Q: What does rev-vdW-DF2 give for loss of one H atom from adsorbed AlH3Cl to the surface, forming AlH2Cl* and H*, on Al-terminated RuAl(100)?
A: The Al–H distance in the transition state, breaking bond is 3.84 Å, the transition-state imaginary-mode wavenumber with immobile slab atoms, sign dropped is 100 cm^-1, the Bader charge on the adsorbate in the transition state (net) is -1.22 e and the ZPE correction to E_a,fwd is -0.09 eV.

Task: estimate the a mean-field microkinetic model on RPBE//rev-vdW-DF2 (worse than guessing on published processes) result for thermal ALD of Mo on Mo(110) from Mo(C6H6)(CO)3, then H2O (doses: 10 Pa for 2 s then 100 Pa for 10 s, with 5 s purges) (remark: this model missed its lab check; the model has no sink for the precursor's carbon, so any that stays limits growth; saturation is unsure, as dense layers rebuild the surface; self-limited growth, with solid Mo2C favoured; the precursor alone deposits more if its residues can form a compound; growth that counts as self-limited may still rise with the dose).
Answer: net growth per cycle (GPC) of Mo at 400 °C 8.1 atoms/nm²

Task: estimate the r2SCAN+rVV10 result for a free-standing rutile (P42/mnm) SnO2(101) slab with 4 cation layers (uncovered surfaces) (remark: this method missed its lab check).
Answer: percentage change from bulk in the separation of cation layers 1 and 2 (labelled from the surface inwards, mean of upper and lower faces) -2.0 % and percentage change from bulk in the separation of cation layers 2 and 3 (labelled from the surface inwards, mean of upper and lower faces) 1.0 %

Task: estimate the rev-vdW-DF2 with HSE06 band edges result for H_{C} in diamond (C) (atoms exchanged with reservoirs of the pure elements) (remark: not checked against measurements).
Answer: defect formation energy at mid-gap 5.31 eV and preferred defect charge q with the electron chemical potential at mid-gap -1 e

Q: What does r2SCAN+rVV10 give for one Sn atom on a free-standing 1H-WSe2 sheet with an isolated W vacancy (landing site for approach from below)?
A: The Bader partial charge of tin is 0.87 e, the Hirshfeld-partitioned spin magnetization on Sn is 0.05 μ_B, the total spin magnetic moment is 2 μ_B and the shortest Sn-Se distance is 2.61 Å.

Q: What does r2SCAN+rVV10 give for a free-standing (011) slab of antipolar orthorhombic (Pbca) Hf0.5Zr0.5O2 with 8 cation layers (Miller indices referred to a 10.0 × 5.2 × 5.1 Å cell, alternating Hf and Zr planes, clean surface) (remark: not checked against measurements)?
A: The mean cation q_Bader (cation layer 1 from the higher-E_vac face) is 2.58 e, the mean cation q_Bader (cation layer 2 from the higher-E_vac face) is 2.64 e, the mean cation q_Bader (cation layer 3 from the higher-E_vac face) is 2.67 e, the mean cation q_Bader (cation layer 4 from the higher-E_vac face) is 2.67 e, the mean cation q_Bader (cation layer 5 from the higher-E_vac face) is 2.67 e and the mean cation q_Bader (cation layer 6 from the higher-E_vac face) is 2.67 e.

Q: What does scalar-relativistic LDA give for an isolated system of one neutral strontium atom and one neutral tantalum atom (lowest electronic state found, unrestricted calculation) (remark: unlike r2SCAN's)?
A: The net number of unpaired spins at a separation of 1.2 Å is 1, the net number of unpaired spins at a separation of 1.8 Å is 1 and the net number of unpaired spins at a separation of 2 Å is 1.

Task: estimate the r2SCAN result for lithium interstitial in amorphous Si2N2O (for q = 0, averaged over cells with only the lowest-energy site of each counted) (remark: not checked against measurements; a learned potential made the glass; an electronic state is unsure; the guest binds to a flaw of the glass in some cells; charge or spin leaves the guest in some cells).
Answer: dissolution energy relative to bulk Li -0.99 eV and insertion energy relative to an isolated Li atom -2.56 eV

Q: What does HISS give for an O vacancy near the interface of amorphous HfO2 on amorphous InGaZnO4 (6.7 Å into the amorphous InGaZnO4 from interface 2, total charge 0, reaction: the O vacancy + H2 → 2 H on its cations) (remark: one path at one site in one model; may include a change elsewhere in the stack; the reactants have a lower arrangement; the products have a lower arrangement; not checked against measurements)?
A: The ΔE_rxn is -0.41 eV.

Q: What does r2SCAN ΔSCF give for Sn_{B} in zinc blende BAs (charge +1, atom: B with 4 As at 2.05 to 2.08 Å, 3.5 Å from the defect) (remark: such values missed their lab check, which had only other elements)?
A: The ΔBE(B 1s) vs. defect-free bulk is 0.46 eV, the B 1s BE shift due to initial-state effects, relative to the perfect lattice is 0.47 eV and the ΔE_B(B 1s) due to final-state effects (vs. the pristine host) is -0.01 eV.

Task: estimate the r2SCAN+rVV10 result for the reaction Si-CH3 + HCl → Si-Cl + CH4 of one molecule with one Si-CH3 bond in low-k organosilicate glass (SiCOH) with a 1:3 CH3:Si ratio (Si30C10O55H30 supercell) (one bond chosen for a low TS, 1.84 Å long, coordination 3 O + 1 C at the attacked Si and 3 H + 1 Si at the leaving C, angles to the bond at that C 110°, 111°, 112°) (remark: the glass is a bond-switching model).
Answer: ΔE_ZPE (free gas + empty glass → pre-reactive complex) 0.05 eV, zero-point energy correction to the transition-state energy relative to the free gas and the empty glass 0.05 eV and ZPE correction to the reaction energy (relative to the free gas and the empty glass, by-product removed to the gas phase) 0.08 eV

Q: What does HISS give for defect complex V_O + 2 H near the heterointerface of an amorphous HfO2 film on amorphous InGa3Zn2O8 (1.4 Å into the a-InGa3Zn2O8 from interface 1) (remark: one site in one model; includes a wider rearrangement of the stack; not checked against measurements)?
A: The total energy gain from adding 2 free H atoms, charge state +1 throughout is 4.42 eV.

Task: estimate the HSE06 result for substitutional N on the O site in amorphous In-Zn-O (In:Zn = 1:3) (replacing O that was bonded to Zn at 1.93, 1.96 and 2.19 Å and In at 2.17 Å, Fermi energy at the conduction band edge, with respect to ½N2 and ½O2) (remark: a learned potential made the glass; not checked against measurements, and a related check on crystals missed; one site in one model).
Answer: defect formation energy, q = +1 4.79 eV and defect formation energy, q = -1 3.93 eV

Q: What does r2SCAN give for Na_{Zn} in zinc blende ZnS (#216) (lowest-energy configuration for each charge state) (remark: not checked against measurements)?
A: The relaxation volume ΔV_rel of the -1 charge state, Fermi energy at the valence band edge is 11.2 Å^3, the charge-state -1 relaxation volume, Fermi level pinned to the conduction band edge is 1.8 Å^3, the strain derivative of the defect formation energy, dE_f/dε, for biaxial tension in the (001) plane, q = -1, E_F at the VBM is -44 meV/% and the formation energy change per unit tensile strain under [110] uniaxial stress, q = -1, E_F at the valence band maximum is -23 meV/%.

Q: What does HSE06 on r2SCAN geometries give for an In atom (bonded to 6 O; to 5 O without the defect; 2.67 Å from the defect) at interstitial H (charge -1; as a hydroxyl; nearest metals Ga at 2.4 Å, Zn at 2.6 Å, Ga at 2.6 Å, In at 2.7 Å and In at 2.9 Å) in amorphous InGaZnO4 (cooled at 3 K/ps) (remark: such values missed their lab check, which had only other elements; a learned potential made the glass; metals trap two of the electrons, and in HSE06 such forms are almost never as stable as charge +1; includes a lasting rearrangement of the glass)?
A: The ¹¹⁵In quadrupolar coupling constant C_Q is -167 MHz.

Q: What does PBEsol ΔSCF on r2SCAN geometries give for a nearest-neighbor S_{O}–V_{O} pair in β-Ga2O3 (charge +2, on the O site with 4 Ga at 1.87 to 2.07 Å and the O site with 3 Ga at 1.84 to 1.94 Å, atom: S with 4 Ga at 2.23 to 2.85 Å and 4 O at 2.81 to 2.85 Å, part of the defect) (remark: such values missed their lab check, which had only other elements)?
A: The S 2p core-level shift with respect to S_O in the 0 charge state is 0.91 eV.